Calculated properties

When ZnTeO4 (space group P2/c) (+3.6% biaxial strain in the (010) plane) is calculated with TASK, the calculated minimum direct band gap is 2.159 eV.
We ran HSE06 hybrid DFT on NiCu2 (space group C2/m) and found that its volume per atom is 11.4 Å3/atom.